First-principles data

Calculations on an ultrathin sheet of monoclinic MoVTe₄ [Cm] (2-layer slab) with HSE06+D3(BJ) (remark: doubtful) yield an E_vac − E_F of 5.01 eV.
With DFT-PBEsol, we obtain for tetragonal CrMn₂Al(110) surface [P4/mmm] (4.0 Å thin film) (remark: doubtful) an E_vac − E_F of 4.76 eV.
Calculations on trigonal Hf₄In₂BN(101̄0) surface [P3̄m1] (8.6 Å thin film) with DFT-HSE06 yield an E_vac − E_F of 3.84 eV.
With HISS, we obtain for orthorhombic Ti₂NbMo₃(010) surface [Amm2] (8.7 Å thin film) an E_vac − E_F of 4.51 eV.
With DFT-r2SCAN, we obtain for a neutral vacant Sb site in a sheet of TiSbSe₄ (36-atom host supercell) an E_vac − E_F of 5.77 eV.
Calculations on tetragonal CaIrSn(100) surface [P4/nmm] (4.4 Å thin film) with DFT-PBEsol yield an E_vac − E_F of 3.47 eV.
Calculations on rhombohedral W₂Co₃Ni₃(101̄0) surface [R32] (3.9 Å thin film) with WC yield an E_vac − E_F of 4.44 eV.
With mBEEF, we obtain for the (11-20) surface of AgCu3Al3 [R3m] (6.9 Å film) an E_vac − E_F of 4.28 eV.
With DFT-r2SCAN, we obtain for the (010) surface of Ba2IrO3 [Immm] (6.0 Å film) an E_vac − E_F of 3.10 eV.
Calculations on monoclinic PdCu₄(010) surface [C2/m] (3.7 Å thin film) with mBEEF (remark: doubtful) yield an E_vac − E_F of 4.78 eV.
Calculations on orthorhombic WCrB(100) surface [Immm] (7.6 Å thin film) with TASK yield an E_vac − E_F of 4.08 eV.
Calculations on monoclinic Ti₂CuAl(001) surface [P2₁/m] (22.5 Å thin film) with DFT-PBEsol yield an E_vac − E_F of 4.28 eV.
Calculations on hexagonal La₃Pt₂NiIn₃(101̄0) surface [P6̄2m] (19.7 Å thin film) with r2SCAN+rVV10 yield an E_vac − E_F of 2.86 eV.
With DFT-r2SCAN, we obtain for orthorhombic TaRh(100) surface [Pmma] (6.8 Å thin film) an E_vac − E_F of 4.69 eV.
Calculations on monoclinic FeIr₅(010) surface [Cm] (8.1 Å thin film) with DFT (LDA) yield an E_vac − E_F of 4.72 eV.
With DFT-HSE06, we obtain for an ultrathin sheet of monoclinic InSbTe₂ [P2₁/m] (1L) (remark: doubtful) an E_vac − E_F of 4.28 eV.
Calculations on tetragonal TiPt₂Cu(110) surface [P4/mmm] (9.1 Å thin film) with DFT-r2SCAN yield an E_vac − E_F of 4.78 eV.
Calculations on the (010) surface of TiMoAl2 [Imm2] (6.3 Å film) with DFT-PBEsol yield an E_vac − E_F of 4.44 eV.
Calculations on the (110) surface of Pt2Au [I4/mmm] (5.9 Å film) with HSEsol yield an E_vac − E_F of 5.62 eV.
Calculations on a (001) film of Ti4CSb2 (about 14 Å thick (on the ordered crystal's own axes), with Sc for the outermost Ti) with DFT-r2SCAN yield an E_vac − E_F of 3.16 eV.
Calculations on the (100) surface of TiNbMo4 [Cmmm] (8.9 Å film) with r2SCAN+SOC yield an E_vac − E_F of 4.44 eV.
With WC, we obtain for orthorhombic TaRhGe(010) surface [Pnma] (7.7 Å thin film) an E_vac − E_F of 4.49 eV.
With DFT-r2SCAN, we obtain for the (100) surface of MgAgCu [P4/nmm] (7.6 Å film) an E_vac − E_F of 3.88 eV.
With DFT-r2SCAN, we obtain for tetragonal HoTiGe(100) surface [P4/nmm] (4.0 Å thin film) an E_vac − E_F of 3.12 eV.
With r2SCAN+SOC, we obtain for cubic ZrPtIn(110) surface [F4̄3m] (11.2 Å thin film) an E_vac − E_F of 4.02 eV.
Calculations on the (10-10) surface of CoCuSn2 [P-3m1] (10.3 Å film) with DFT-r2SCAN yield an E_vac − E_F of 4.38 eV.
With r2SCAN+rVV10, we obtain for a sheet of Nb2CSe2 [R-3m] (2 layers) (remark: doubtful: the differences between the cells may be largely numerical noise or rounding) an E_vac − E_F of 5.22 eV.
With HISS, we obtain for tetragonal NbMo₂(110) surface [I4/mmm] (13.4 Å thin film) an E_vac − E_F of 4.54 eV.
With DFT-r2SCAN, we obtain for monoclinic Ta₄Mo₃(001) surface [C2/m] (14.1 Å thin film) an E_vac − E_F of 3.84 eV.
Calculations on a (110) film of BaGa2Al4 (about 9 Å thick (on the ordered crystal's own axes)) with optB88-vdW yield an E_vac − E_F of 4.18 eV.
Calculations on the (100) surface of Sc2ZrIn [I4/mmm] (6.6 Å film) with DFT-PBEsol yield an E_vac − E_F of 3.48 eV.
Calculations on rhombohedral Ru₂Ir₂CuAl₃(101̄0) surface [R3̄m] (6.1 Å thin film) with DFT (LDA) yield an E_vac − E_F of 4.78 eV.